{"compound": "InGaZnO4 in a low-density amorphous state at 5.53 g/cm³", "system": "O atom (bonded to 2 In and 1 Ga at 1.80 to 2.27 Å), pristine structure from quench run 4", "method": "r2SCAN with semicore states", "remark": "such values missed their lab check; a learned potential made the glass", "¹⁷O NMR quadrupolar coupling parameter C_Q [MHz]": 5.12}
{"compound": "non-crystalline In–Ga–Zn oxide with [In]:[Ga]:[Zn] = 3:1:2", "system": "O atom (bonded to 2 In and 1 Ga at 1.86 to 2.13 Å), pristine structure from quench run 5", "method": "HSE06 on r2SCAN geometries", "remark": "such values missed their lab check; a learned potential made the glass", "¹⁷O NMR quadrupolar coupling parameter C_Q [MHz]": 4.92}
{"compound": "non-crystalline In–Ga–Zn oxide with [In]:[Ga]:[Zn] = 1:3:2", "system": "O atom (bonded to 1 In, 1 Ga and 1 Zn; 2.95 Å from the defect) (the higher in coupling of 2 such) at an O vacancy holding one H (charge +1; as H on metal; the missing O was bonded to 2 In, 1 Ga and 1 Zn; nearest metals Ga at 1.7 Å, In at 2.1 Å, In at 2.6 Å, Zn at 2.6 Å and Ga at 3.7 Å)", "method": "HSE06 on r2SCAN geometries", "remark": "such values missed their lab check; a learned potential made the glass", "¹⁷O NMR quadrupolar coupling parameter C_Q [MHz]": 6.20}
{"compound": "non-crystalline Ga2O3", "system": "O atom (bonded to 3 Ga; 2.90 Å from the defect) at an O vacancy (charge 0; the missing O was bonded to 4 Ga; nearest metals Ga at 1.4 Å, Ga at 2.0 Å, Ga at 2.1 Å, Ga at 2.2 Å and Ga at 3.4 Å)", "method": "HSE06 on r2SCAN geometries", "remark": "such values missed their lab check; a learned potential made the glass", "¹⁷O NMR quadrupolar coupling parameter C_Q [MHz]": 5.01}
{"compound": "a-In-Ga-O (cation ratio In:Ga = 1:1)", "system": "O atom (bonded to 2 In and 2 Ga; to 1 In and 2 Ga without the defect; 2.61 Å from the defect) at an O vacancy (charge +2; the missing O was bonded to 2 In and 1 Ga; nearest metals Ga at 2.5 Å, In at 2.5 Å, In at 2.6 Å, Ga at 2.7 Å and In at 3.4 Å)", "method": "LAK on r2SCAN geometries", "remark": "such values missed their lab check; a learned potential made the glass; the sign means little, as η is near 1", "¹⁷O NMR quadrupolar coupling parameter C_Q [MHz]": -2.35}
{"compound": "non-crystalline In–Ga–Zn oxide with [In]:[Ga]:[Zn] = 5:1:3", "system": "O atom (bonded to 3 In; to 4 In without the defect; 2.39 Å from the defect) at an O vacancy holding one H (charge +1; as H on metal; the missing O was bonded to 3 In and 1 Zn; nearest metals In at 1.9 Å, In at 2.5 Å, In at 2.5 Å, Zn at 2.6 Å and In at 3.3 Å)", "method": "LAK on r2SCAN geometries", "remark": "such values missed their lab check; a learned potential made the glass; includes a lasting rearrangement of the glass", "¹⁷O NMR quadrupolar coupling parameter C_Q [MHz]": 4.17}
{"compound": "non-crystalline In–Ga–Zn oxide with [In]:[Ga]:[Zn] = 1:3:6", "system": "O atom (bonded to 3 Ga at 1.87 to 1.93 Å), pristine structure from quench run 2", "method": "r2SCAN with semicore states", "remark": "such values missed their lab check; a learned potential made the glass", "¹⁷O NMR quadrupolar coupling parameter C_Q [MHz]": 5.22}
{"compound": "a-In-Ga-O (cation ratio In:Ga = 3:1)", "system": "O atom (bonded to 2 In and 1 Ga at 1.81 to 2.13 Å), pristine structure from quench run 1", "method": "DFT (r2SCAN)", "remark": "such values missed their lab check; a learned potential made the glass", "¹⁷O NMR quadrupolar coupling parameter C_Q [MHz]": 5.08, "electric field gradient asymmetry parameter": 0.76}
{"compound": "amorphous In-Ga-Zn oxide (In:Ga:Zn = 3:2:1)", "system": "O atom (bonded to 3 In and 1 Ga; 3.14 Å from the defect) at interstitial H (charge +1; as a hydroxyl; nearest metals In at 2.5 Å, In at 2.7 Å, In at 2.7 Å, In at 2.9 Å and Ga at 2.9 Å)", "method": "DFT (r2SCAN)", "remark": "such values missed their lab check; a learned potential made the glass", "¹⁷O NMR quadrupolar coupling parameter C_Q [MHz]": -2.80, "electric field gradient asymmetry parameter": 0.30}
{"compound": "amorphous In2O3", "system": "O atom (bonded to 3 In; 2.59 Å from the defect) at an O vacancy holding one H (charge +1; as H on metal; the missing O was bonded to 4 In; nearest metals In at 2.0 Å, In at 2.1 Å, In at 2.4 Å, In at 2.4 Å and In at 3.7 Å)", "method": "DFT (r2SCAN)", "remark": "such values missed their lab check; a learned potential made the glass", "¹⁷O NMR quadrupolar coupling parameter C_Q [MHz]": 5.72, "electric field gradient asymmetry parameter": 0.38}
{"compound": "amorphous In-Ga-Zn oxide (In:Ga:Zn = 1:2:1)", "system": "O atom (bonded to 1 In and 2 Ga; 3.71 Å from the defect) at an O vacancy holding one H (charge -1; as H on metal; the missing O was bonded to 1 In and 2 Ga; nearest metals Ga at 1.9 Å, In at 2.5 Å, Ga at 2.7 Å, In at 3.0 Å and In at 3.6 Å)", "method": "LAK on r2SCAN geometries", "remark": "such values missed their lab check; a learned potential made the glass; metals trap two of the electrons, and in HSE06 such forms are almost never as stable as charge +1; includes a lasting rearrangement of the glass", "¹⁷O NMR quadrupolar coupling parameter C_Q [MHz]": 4.75}
{"compound": "amorphous In-Ga-Zn oxide (In:Ga:Zn = 3:1:1)", "system": "O atom (bonded to 3 In and 1 Ga; 3.02 Å from the defect) at an O vacancy holding one H (charge -1; as H on metal; the missing O was bonded to 3 In; nearest metals In at 1.8 Å, In at 1.9 Å, In at 2.1 Å, Ga at 3.5 Å and In at 3.7 Å)", "method": "DFT (r2SCAN)", "remark": "such values missed their lab check; a learned potential made the glass; it may ionize in a larger cell; metals trap two of the electrons, and in HSE06 such forms are almost never as stable as charge +1", "¹⁷O NMR quadrupolar coupling parameter C_Q [MHz]": -2.88, "electric field gradient asymmetry parameter": 0.29}